At the r2SCAN+rVV10 level, the reaction Al-O + NH3 → Al-NH2 + H-O of one molecule with one Al-O bond in amorphous LaAlO3 (at one 1.76 Å bond picked as typical, with the attacked Al bonded to 4 O, and the leaving O to 2 Al and 1 La at angles of 120° and 134° to the bond, in the product) (remark: a learned potential made the glass; other bonds change too; the attacked bond doesn't fully break) shows an Al–O distance (attacked atom to leaving atom) of 1.98 Å, a separation between the Al under attack and the incoming molecule's N of 1.95 Å, a N–H distance (N from the molecule, H the transferred atom) of 2.62 Å and an O(leaving)–H(transferred) distance of 0.98 Å.